Simulation summary

With MEAM (force field), we obtain for a L12 Co<sub>3</sub>Ti(111) slab (8.2 Å film) a surface energy of 2.34 J/m².